Simulation summary

| Formula | System | Theory | Remark | Result |
|---|---|---|---|---|
| a-HfO2/a-In3GaZn2O8 stack | O atom (bonded to 1 In at 2.05 Å and 2 Hf at 2.06 to 2.16 Å; 0.3 Å into the amorphous In3GaZn2O8 from the interface) in a stack | PBEsol ΔSCF on HSE06 geometries | atoms' shifts narrowly missed their lab check; one small model of the interface | O 1s binding energy shift relative to the average inside the amorphous In3GaZn2O8 -0.51 eV; initial-state (IS) term of the O 1s core-level shift (CLS) with the mean line inside the amorphous In3GaZn2O8 taken as zero -0.62 eV; ΔBE(O 1s) from final-state screening (vs. a-In3GaZn2O8 interior average) 0.11 eV |
| reaction between neutral NH2OH and the [Ag(H2O)4]⁺ cation in water that yields [Ag(NH2OH)(H2O)2]⁺ and releases 2 H2O | ligand, in any protonation state: hydroxylamine | ωB97M-V/SMD//B3LYP-D4 with 12 explicit outer waters | this method missed its lab check; the method's mean absolute error on like measurements is 1.8 log units | log10 of the stability constant at 25 °C 0.8; ΔrG⦵(25 °C) -4.5 kJ mol⁻¹ |